Calculated properties

A vanadium atom occupying a Zr lattice site in AlB2-type zirconium diboride (1 out of 8) was studied in PET-OMAD-S (machine-learned potential), where its substitutional energy equals 1.52 eV.
Within HSE06 hybrid DFT, Pb substituting for Ga (site 2 of 2) in Rh4CuZnGa2 [P4/mmm] (1 in 8) (remark: doubtful: it includes the strain energy of another functional's geometry) is found to have a substitutional energy of 1.58 eV.
Zn substituting for Ga in Y5Ir2Ga [Fmmm] (1 in 4) was studied in HSE06 hybrid DFT, where its substitutional energy equals 0.60 eV.
Within HSE06 hybrid DFT, Pb substituting for In in Nb4InGaB2 [P-6m2] (1 in 4) (remark: doubtful: it includes the strain energy of another functional's geometry) is found to have a substitutional energy of 0.37 eV.
Within DFT (PBEsol), As substituting for Sn in SnTe3 [P4/mmm] (1 in 8) is found to have a substitutional energy of 1.04 eV.
Cl substituting for O (site 3 of 5) in SrBiVO5 [P-1] (1 in 20) was studied in r2SCAN meta-GGA, where its substitutional energy equals 2.51 eV.
Within DFT (PBEsol), a Mo atom occupying a vanadium lattice site in Zr$_2$V$_3$Ir [R$\bar{3}$m, No. 166] (1 out of 12) is found to have a substitutional energy of 0.15 eV.
A Nb atom occupying a Mo lattice site in a sheet of MoTe$_2$ (molybdenum ditelluride) (1 out of 12) was studied in DFT-LDA (remark: doubtful: it includes the strain energy of another functional's geometry), where its substitutional energy equals -0.35 eV.
Within MACE-MPA-0 (machine-learned potential), a Be atom occupying a Si lattice site in magnesium metasilicate ilmenite (1 out of 14) is found to have a substitutional energy of 3.38 eV.
A W atom occupying a Ta lattice site in Zr$_3$Ta$_2$C$_5$ [C2/m, No. 12] (1 out of 6) was studied in DFT (PBEsol), where its substitutional energy equals 1.54 eV.
Within MACE-MPA-0 (machine-learned potential), Pb substituting for Sb in Sc4CuC2Sb [P-6m2] (1 in 4) is found to have a substitutional energy of 0.48 eV.
Within r2SCAN+rVV10, a P atom occupying a C lattice site (site 1 of 2) in Ti$_5$C$_4$O [R$\bar{3}$m, No. 166] (1 out of 16) is found to have a substitutional energy of 1.66 eV.